First-principles data

Calculations on ZrS$_{2}$ (Fm-3m, No. 225) with AM05 (remark: doubtful) yield a D(E) averaged from about 0.2 eV below to about 0.2 eV above E$_{F}$ of 0.189 states/eV per atom.

With DFT-PBEsol, we obtain for Cu3PBi (Pmm2) a D(E) averaged from about 0.2 eV below to about 0.2 eV above E$_{F}$ of 0.368 states/eV per atom.

Calculations on Al$_{2}$Ba$_{3}$Si$_{2}$ (Immm, No. 71) (+3% biaxial strain parallel to (100), zero out-of-plane strain) with DFT-PBE yield a D(E) averaged from about 0.2 eV below to about 0.2 eV above E$_{F}$ of 0.424 states/eV per atom, a strain energy per atom of 14.36 meV atom⁻¹ and an average in-plane normal stress (+ tensile, − compressive) of 2.249 GPa.

Calculations on MoWN$_{2}$ (P3m1, No. 156) with DFT-PBEsol yield a D(E) averaged from about 0.2 eV below to about 0.2 eV above E$_{F}$ of 0.674 states/eV per atom.

With DFT (LDA), we obtain for AlNb (R-3m, No. 166) a D(E) averaged from about 0.2 eV below to about 0.2 eV above E$_{F}$ of 0.685 states/eV per atom and a Fermi-surface average of v$_{F}$ of 5.048 10⁵ m/s.

With revPBE, we obtain for ZrTaCN (P4/mmm, No. 123) (same cell size and shape as TaNbCN) a D(E) averaged from about 0.2 eV below to about 0.2 eV above E$_{F}$ of 0.294 states/eV per atom and a Fermi-surface average of v$_{F}$ of 9.522 10⁵ m/s.

With DFT-PBEsol, we obtain for ZrTa2NbN4 (P2/m) a D(E) averaged from about 0.2 eV below to about 0.2 eV above E$_{F}$ of 0.389 states/eV per atom.

Calculations on GaCuO$_{2}$ (R3m, No. 160) (at 1.5 GPa) with DFT-PBE yield a D(E) averaged from about 0.2 eV below to about 0.2 eV above E$_{F}$ of 0.380 states/eV per atom and a Fermi-surface average of v$_{F}$ of 1.703 10⁵ m/s.